Calculated properties

With GGA-PBEsol, we obtain for Li₂Sr₂PBi (space group P6̄m2, #187) a hole mass (harmonic mean over directions) of 0.212 m_e, a shear modulus (Hill average) of 29.72 GPa, a Young's modulus (Hill average) of 70.84 GPa, an elastic constant C11 of 85.89 GPa and an elastic constant C12 of 21.03 GPa.
Calculations on InPd₂Ga (space group Cmcm, #63) with LDA yield a density of states within about 0.2 eV of the Fermi level of 0.356 states/eV per atom.
Calculations on Ir₄Ni (space group Immm, #71) with MACE-MPA-0 (machine-learned potential) yield a volume of 13.8 Å³/atom.
Calculations on Li₂O (lithia) (space group P4₂/mnm, #136) (-1.2% biaxial strain in the (110) plane) with LDA yield a calculated band gap of 3.40 eV. In experiments on unstrained Li2O (Fm-3m), the band gap is 8.0 eV (single crystal).
With MACE-MPA-0+D3(BJ) (machine-learned potential), we obtain for Mg₄SiGeO₈ (space group F4̄3m, #216) a shear modulus (Hill average) of 105.7 GPa, a Young's modulus (Hill average) of 261.1 GPa, a highest zone-centre vibration of the computed cell of 763.8 cm⁻¹, an energy of mixing from Mg2SiO4 and Mg2GeO4 in the Fd-3m structure of 1.471 meV/atom, a Poisson's ratio (Hill average) of 0.235 and a longitudinal speed of sound in a polycrystal of 8.845 km/s.
With HSE12s+SOC, we obtain for Co₂AlGe₂ (space group P3̄m1, #164) a calculated band gap of 0.00 eV.
With GGA-PBEsol, we obtain for Ba₂RhPd (space group R3m, #160) (+2.25% uniaxial strain along [1-100]) a volume of 35.9 Å³/atom.
Calculations on hexagonal molybdenum disilicide (+2.4% biaxial strain in the (10-10) plane, other dimensions held) with PET-OMat-S+D3(BJ) (machine-learned potential) yield a lowest optical phonon at the zone centre (negative if imaginary) of 179.8 cm⁻¹.
With PET-MAD-S 1.6 (machine-learned potential), we obtain for AlSiP (space group P3m1, #156) a volume of 20.5 Å³/atom.
Calculations on PbSn₄S₅ (space group R3̄m, #166) with GGA-PBEsol yield a bulk modulus of 61 GPa.
Calculations on InGaAlN3 (space group P3m1) (at 5 GPa) with r²SCAN yield a volume of 12.1 Å³/atom.
Calculations on In₃GaN₄ (space group P4̄m2, #115) with HISS yield a calculated smallest direct gap of 1.563 eV.
Calculations on LuNiSiN (space group P4/nmm, #129) with PBEsol+DMFT yield a largest lasting moment of a d shell in the paramagnet of 0.057 μB, a largest instantaneous moment of a d shell of 0.974 μB and a mass enhancement of the quasiparticles of 1.121.
Calculations on Li₅H₄F (space group C2/m, #12) with r²SCAN yield a mean electron effective mass of 0.85 m_e.
Calculations on SrCaPt3Zn (space group R3m) (+0.75% uniaxial strain along [1-100]) with r2SCAN+SOC yield a density of states within about 0.2 eV of the Fermi level of 0.278 states/eV per atom, an energy relative to the unstrained cell of 0.561 meV/atom and a uniaxial stress, positive in tension of 1.232 GPa.
Calculations on Ta₇Pt (space group I4/mmm, #139) (-1.5% uniaxial strain along [100], other dimensions held) with HSE yield a density of states within about 0.2 eV of the Fermi level of 0.571 states/eV per atom, an energy relative to the unstrained cell of 4.039 meV/atom and a uniaxial stress, positive in tension of -5.113 GPa.